Sr2CdPAs (Cmc21) by GGA-PBEsol → speed of sound (shear waves, polycrystal) 2.448 km s⁻¹, Debye temperature from elastic wave velocities 269.4 K
CaLaZnIn (F-43m), (110)-oriented surface, d_slab = 10.7 Å by vdW-DF3-opt1 (remark: doubtful) → density of states within about 0.2 eV of the Fermi energy 0.692 states/eV per atom
MgCo4Ga3 (R-3m), (11-20)-oriented surface, d_slab = 10.1 Å by HSE (remark: doubtful: it includes the strain energy of another functional's geometry) → surface energy per unit area 2.05 J m-2
BaSb2B2O7 (R32), mercury-for-boron substitution, 1/6 substitution by r²SCAN → avg. dopant–NN distance (4 neighbors) 2.285 Å, per-atom volume change ΔV/V_0 4.690 %
BaRuSbO6 (P312), neutral ruthenium self-interstitial, 27-atom simulation cell, with respect to the elemental phases by r²SCAN → defect formation energy 2.43 eV
Hf3ZrO8 (C2/m) by DD-r2SCANH → calculated largest energy gap near the Fermi level 6.393 eV, calculated HOMO-LUMO gap 6.393 eV
SrCaCu2P2 (P-3m1), (11-20) surface, 6.0 Å film by r²SCAN → ⟨d_NN⟩ 2.479 Å, film thickness (nucleus to nucleus) 4.270 Å, minimum interatomic distance 2.231 Å
CaCr2B6 (Immm) by DFT-LDA → density of states within about 0.4 eV of the Fermi energy 0.438 states/eV per atom
In3Ga3P2As4 (P3m1), neutral phosphorus antisite on the gallium site (site 3 of 3), 48-atom simulation cell, with respect to the elemental phases by r2SCAN+D3(BJ)-ATM (remark: doubtful) → defect formation energy 2.36 eV
ZrTi4Ir (C2/m), (100) surface, 12.1 Å film by rev-vdW-DF2 (remark: doubtful: it includes the strain energy of another functional's geometry) → surface energy per unit area 2.50 J m-2
Ba4Ca5 (I4/mmm), neutral calcium vacancy defect (next to 6 Ba and 6 Ca), 27-atom cell, Ca-rich growth conditions by PET-OMAD-S (machine-learned potential) → defect formation energy 0.78 eV
VSn3S8 (R-3m), tellurium-for-sulfur substitution (next to 3 Sn), 1/16 substitution by DFT-LDA → density of states within about 0.4 eV of the Fermi energy 0.413 states/eV per atom, spin polarization ratio near the Fermi energy 11.24 %, net spin magnetisation per cell 1.128 μ_B, maximum local spin moment 0.826 μ_B
CrTi2NbN4 (P2/m), molybdenum-for-niobium substitution, 1/4 substitution by r²SCAN → lattice parameter a 5.162 Å, b-axis length 3.017 Å, lattice parameter c 5.268 Å, avg. dopant–NN distance (6 neighbors) 2.188 Å, per-atom volume change ΔV/V_0 -0.422 %
Mg3MnO4 (I4/mmm) by BEEF-vdW (remark: not the ground state) → magnetic moment 0.62 μ_B/atom
FeCoB (Ima2) by r²SCAN → V/N 8.9 Å³ per atom
Ti2AgAl3 (R-3m), neutral Al vacancy, 24-atom cell by MS-PBEl (remark: doubtful) → net spin magnetisation per cell 8.888 μ_B, maximum local spin moment 0.872 μ_B
1T-PtTe2, germanium-for-tellurium substitution, 1/18 substitution by SCAN+rVV10 → density of states within about 0.4 eV of the Fermi energy 0.345 states/eV per atom
In3Ga4AsSb6 (Cm), germanium-for-antimony substitution (site 1 of 6), 1/18 substitution by PET-OMat-S (machine-learned potential) → substitution energy E_sub 0.46 eV
KNaCu2Te2 (P-3m1), (11-20) surface, 11.0 Å film by DFT-LDA → ionization potential (IP) 4.33 eV
CrIrCo2 (Cmcm) by r²SCAN (remark: doubtful) → V/N 12.1 Å³ per atom
SrRhGe3 (I4mm) by DFT-LDA (remark: doubtful: it includes the strain energy of another functional's geometry) → ΔH_f -0.64 eV/atom
LiMgInO3 (Imm2), chlorine-for-oxygen substitution (site 3 of 3), 1/15 substitution by HSE → calculated largest energy gap near the Fermi level 3.538 eV, calculated HOMO-LUMO gap 0.000 eV
LaScGa6 (P4/mmm), In substituting for Ga (next to 8 Ga and 4 La), 1 in 24 by r2SCAN+SOC → substitution energy E_sub 0.20 eV
PtRh2S4 (I4_1/amd), neutral platinum antisite on the rhodium site, 28-atom supercell by GGA-PBEsol → density of states within about 0.4 eV of the Fermi energy 0.493 states/eV per atom
r-TiAl2, tin-for-titanium substitution, 1/8 substitution by PET-OMat-S (machine-learned potential) → substitution energy E_sub 2.51 eV
Zr2Pd2AlSb (I-42d) by WC → calculated lowest direct bandgap 0.482 eV
Mg3Ni5O8 (R-3m), aluminum-for-nickel substitution (site 1 of 3), 1/10 substitution by r2SCAN+rVV10 (remark: not the ground state; doubtful: it includes the strain energy of another functional's geometry) → substitution energy E_sub -3.33 eV
RbK4F5, (110) film, about 11 Å thick ({321} on the underlying cubic axes), with Cs for the outermost K by SOGGA → CBM depth below vacuum 0.85 eV
Ga6Al2P7Sb (P1), zinc-for-aluminum substitution (next to 2 P and 2 Sb), 1/4 substitution by r2SCAN+D4 (remark: doubtful) → substitution energy E_sub 0.56 eV
ScSbSe2Te (Cm), nanosheet, 2 ML by mBEEF → calculated lowest direct bandgap 0.504 eV
Zr3GeO8 (Fmm2), Br substituting for O (4-fold site), 1 in 16 by rSCAN (remark: doubtful: it includes the strain energy of another functional's geometry) → substitution energy E_sub 6.83 eV
LuSBr (Pmmn), neutral bromine antisite on the sulfur site, 24-atom simulation cell, with respect to the elemental phases by HSE06+D3(BJ) (remark: doubtful: it includes the strain energy of another functional's geometry) → defect formation energy 1.93 eV